Calculated properties

Task: estimate the r2SCAN+rVV10 result for HfZr2Ti2N5 [Immm].
Answer: DOS near EF (about ±0.4 eV) 0.397 states/eV per atom

Q: What does r²SCAN give for IrSn4 [C2/m]?
A: The cell length a is 8.974 Å, the lattice parameter b is 8.974 Å and the c-axis lattice parameter is 5.769 Å.

Q: What does optB88-vdW give for a neutral Ta vacancy (VTa) (site 2 of 2) in ZrTa3C4 [I4/mmm] (32-atom cell, chemical potentials of the pure elements) (remark: doubtful: it includes the strain energy of another functional's geometry)?
A: The formation energy is 4.57 eV.

Task: estimate the HISS result for the (0001) surface plane of MgZrO3 [R-3] (9.4 Å thin film).
Answer: EA 0.80 eV